* freestanding Hf0.5Zr0.5O2 membrane with (-111) faces and 6 cation layers, derived from the monoclinic P21/c polymorph, Hf and Zr in alternate planes, bare, doped with 1 Si for Hf per 44 Å² cell, dopants in the second cation layer: r2SCAN+rVV10 (remark: this method missed its lab check) Si segregation energy relative to the slab centre (negative if favourable) -0.035 eV per Si
* freestanding HfO2 membrane with (-111) faces and 6 cation layers, derived from the monoclinic P21/c polymorph, 2×1 cell, bare, doped with 1 Si for Hf per 87 Å² cell, dopants in the second cation layer: LDA on r2SCAN+rVV10 geometries (remark: the same calculation in r2SCAN+rVV10 missed its lab check) Si segregation energy relative to the slab centre (negative if favourable) -0.323 eV per Si